DFT results

[r2SCAN+rVV10] GaN (0001) slab carrying 0.75 Cl per top Ga, top Ga atom (originally bonded to 3 N and 2 Cl) carrying 1 OH (the surface has 1 Cl fewer), cell area 1.05 nm² (remark: the polar slab has an unscreened field): Bader charge of the Ga atom = 1.75 e, net Bader charge of all ligands = -0.65 e, outward relaxation of the Ga atom = 0.02 Å, shortest Ga–surface bond length = 1.96 Å, remaining surface coordination of the Ga atom, ligands excluded = 4